Calculated properties

| Compound | System | Theory | Remark | Breaking Rh-O bond distance at the TS [angstrom] | Transition-state O–H distance for the bond being formed [angstrom] | Modulus of the imaginary harmonic frequency of the transition structure on a rigid slab [1/cm] | net Bader charge on the adsorbate in the activated complex [e] | Zero-point energy correction to the forward activation energy [eV] |
|---|---|---|---|---|---|---|---|---|
| the reaction Rh(acac)(CO)2* + H* → Rh(CO)2* + Hacac* on Rh(211) precovered with 11.2 H per nm² | 1.78 nm² cell, Hacac: acetylacetone (enol), acac: acetylacetonate | rev-vdW-DF2 | the barrier may be too low, as DFT didn't follow the whole path; DFT didn't follow the whole path | 2.43 | 1.38 | 784 | -0.36 | -0.08 |